We ran RPBE//rev-vdW-DF2 on AlI adsorbed on Al-terminated θ-CuAl2(001) (remark: the same calculation in rev-vdW-DF2 missed its lab check on binding energies) and found that its harmonic free energy of adsorption at 10 Pa (200 °C) is -0.30 eV, its harmonic free energy of adsorption at 10 Pa (300 °C) is -0.05 eV and its harmonic free energy of adsorption at 10 Pa (400 °C) is 0.19 eV.
We ran RPBE on rescaled r²SCAN geometries on a free-standing 0.67 nm thick (111) film of Ir (Fm-3m) (3 atomic layers, with 7.8 O atoms/nm² adsorbed in an ordered layer on the top face) (remark: not checked against measurements) and found that its adsorption energy per O atom (against ½ O2, negative if bound, without zero-point energy) is -1.26 eV.
We ran r²SCAN ΔSCF on r²SCAN+rVV10 geometries on a C atom (bonded to 3 H and C; C-C 1.48 Å) of intact adsorbed acetone on bare alpha-Al₂O₃ (0001) (surface coverage 0.73 nm⁻²) and found that its core-level C 1s binding energy (from the vacuum level of the adsorbate-free surface, calibrated to one measured line) is 290.92 eV.
We ran LAK on r²SCAN geometries on a Ga atom (bonded to 4 O; 2.78 Å from the defect) at interstitial H (charge -1; as a hydroxyl; nearest metals Ga at 2.4 Å, Ga at 2.5 Å, Ga at 2.5 Å, Ga at 2.8 Å and In at 2.9 Å) in amorphous indium gallium oxide with an atomic In:Ga ratio of 1:1 (remark: such values missed their lab check; a learned potential made the glass; it may ionize in a larger cell; metals trap two of the electrons, and in HSE06 such forms are almost never as stable as charge +1; includes a lasting rearrangement of the glass) and found that its quadrupole coupling C_Q of ⁷¹Ga is -25.8 MHz.
We ran r²SCAN+rVV10 on vacancy-compensated, anion-doped Pca2₁ HfO₂ with N on 3.12% of anion sites and 1.56% of O sites empty (-2% biaxially strained (111) film, modeled with a cell of Hf₃₂O₆₁N₂) and found that its density is 10.718 g/cm³ and its effective polar phonon frequency is 325 cm-1.
We ran DFT (r2SCAN) on an O atom (bonded to 1 In and 2 Ga; 3.06 Å from the defect) at an O vacancy (charge +2; the missing O was bonded to 3 In and 1 Zn; nearest metals In at 2.1 Å, Zn at 2.2 Å, In at 2.4 Å, In at 2.9 Å and Ga at 3.0 Å) in non-crystalline InGaZnO₄ (remark: such values missed their lab check; a learned potential made the glass) and found that its quadrupole coupling C_Q of ¹⁷O is 5.59 MHz and its field-gradient asymmetry η is 0.13.
When the reaction N2H4* → 2 NH2* on Rh(111) precovered with 4.0 NH per nm² (1.01 nm² cell) is calculated with harmonic transition-state theory on RPBE//rev-vdW-DF2 (remark: any barrier to entering the layer is left out), the log10 of the reaction probability per collision from the gas (300 °C, if the layer doesn't block it) is -6.1.
When substitutional calcium (Ca_Ge) in α-germanium is calculated with hybrid DFT (HSE06) (remark: an unsure finite-size correction; spin-orbit coupling matters here, and is left out; may be too deep; a charge may not be stable; this method missed its lab check), the transition level above valence band (-1/-2) is 0.27 eV and the transition level below conduction band (-1/-2) is 0.49 eV.
We ran PBE0-D3(BJ)/SMD//B3LYP-D4 on the aqueous Si(OSiH₃)₂(NH₂)-OSiH₃ + H₃PO₄ reaction (Si–O cleavage, silicon oxynitride cluster model) (associative pathway, 3 additional explicit waters, etchant concentration 1 mol/L) (remark: this method missed its lab check; the change with temperature is unreliable; probably overstates the barrier, as another protonated group would leave first) and found that its log10 of the Eyring rate per bond in s⁻¹ (80 °C, 1 mol/L of etchant) is 4.7 and its log10 of the Eyring rate per bond in s⁻¹ (160 °C, 1 mol/L of etchant) is 4.2.
When substitutional vanadium in cubic diamond (carbon) (q = -1, 2 unpaired spins, without phonon-carrier scattering) is calculated with PBEsol (partly with r²SCAN force constants) + T-matrix and Boltzmann transport (remark: the same calculation in r2SCAN missed its lab check on dopants that give free carriers; leaves out scattering by the defect's spin or reorientation; from a small supercell, whose images affect the defect strongly), the lattice thermal conductivity at 300 K (1e17 defects/cm³) is 2290 W/(m K), the lattice thermal conductivity at 300 K (1e18 defects/cm³) is 2140 W/(m K), the lattice thermal conductivity at 300 K (1e19 defects/cm³) is 1490 W/(m K) and the lattice thermal conductivity at 300 K (1e20 defects/cm³) is 547 W/(m K).
When the reaction [C4H12NSi]* + Ru(tmm)(CO)3 → [C4H12NSi]Ru(tmm)(CO)2* + CO (Ru(tmm)(CO)3 = tricarbonyl(trimethylenemethane)ruthenium) at a full inhibitor layer of bis(dimethylamino)dimethylsilane (bound by SiMe2(NMe2)2 + H* → SiC4H12N* + C2H7N; 3.1 per nm²) on amorphous Ta2O5 with 4.7 OH per nm² (1.27 nm² cell, gas at 10 Pa) is calculated with transition-state theory on r²SCAN+rVV10 (remark: not checked against measurements; an unconfirmed saddle; one patch of a glass that a learned potential made; the slab has a lower form; with estimated vibrations), the Arrhenius activation energy of the reaction from the adsorbed state (250 °C) is 1.76 eV, the log10 of the prefactor of the reaction from the adsorbed state in s⁻¹ (250 °C) is 12.9, the log10 of the rate constant of the reaction from the adsorbed state in s⁻¹ (250 °C) is -4.0, the log10 of the reverse rate constant in s⁻¹ (250 °C) is 7.8 and the log10 of the reaction probability per collision (250 °C) is -18.4.
When a surface N atom (bonded to 3 H and Si; donating an H bond to N, donating an H bond to O; level with the adsorbate-free surface's top heavy atom) beside reacted hexafluoroacetylacetone (enol) (split into C5HF6O2 (with no bond to the surface) and H (on N)) on β-Si₃N₄ (0001) with surface densities of 6.0 nm⁻² for NH₂ and 6.0 nm⁻² for NH (surface coverage 0.67 nm⁻²) is calculated with r²SCAN+rVV10 (remark: other products may be lower), the shortest bond length N-H is 1.02 Å, the longest bond length N-H is 1.05 Å, the bond length N-Si is 1.82 Å, the hydrogen-bond length from H to its acceptor (donated to N) is 1.92 Å and the hydrogen-bond length from H to its acceptor (donated to O) is 1.66 Å.